[DFT (r2SCAN)] alpha-quartz SiO2 (P3221), F on O's site next to interstitial F, charge 0: atoms-in-molecules (AIM) charge of one oxygen atom 3.5 Å from the defect's center = -1.61 e, O Bader charge (mean of 2 atoms, 3.7 Å from defect centre) = -1.61 e, O Bader charge (mean of 2 atoms, 4.2 Å from defect centre) = -1.61 e, atoms-in-molecules (AIM) charge of one silicon atom 4.3 Å from the defect's center = 3.23 e, atoms-in-molecules (AIM) charge of one oxygen atom 4.4 Å from the defect's center = -1.61 e, atoms-in-molecules (AIM) charge of one oxygen atom 4.5 Å from the defect's center = -1.61 e
[DFT (r2SCAN)] monoclinic HfO2 (P21/c), S on O's site next to interstitial O, charge -2, on the O site with 3 Hf at 2.04 to 2.14 Å: atoms-in-molecules (AIM) charge of one oxygen atom 1.4 Å from the defect's center = -1.29 e, atoms-in-molecules (AIM) charge of one hafnium atom 1.9 Å from the defect's center = 2.55 e, atoms-in-molecules (AIM) charge of one hafnium atom 2.0 Å from the defect's center = 2.60 e, atoms-in-molecules (AIM) charge of one oxygen atom 2.5 Å from the defect's center = -1.35 e, atoms-in-molecules (AIM) charge of one hafnium atom 2.5 Å from the defect's center = 2.54 e, atoms-in-molecules (AIM) charge of one oxygen atom 2.7 Å from the defect's center = -1.30 e